First-principles data

Crystal & Symmetry & Method & Elastic tensor component C$_{44}$ [GPa] & Poisson's ratio (Voigt–Reuss–Hill average) & Longitudinal sound speed in the polycrystalline material [km s⁻¹] & v$_{t}$ (polycrystal) [km s⁻¹] & Θ$_{D}$ (elastic) [K] \\
\hline
MgHgTe$_{2}$ (magnesium mercury telluride) & P3m1 & LDA+SOC & 10.64 & 0.361 & 3.132 & 1.459 & 153.0 \\
Zn3Sn & R-3m & PET-OMat-S (machine-learned potential) & 16.71 & 0.326 & 3.418 & 1.737 & 216.2 \\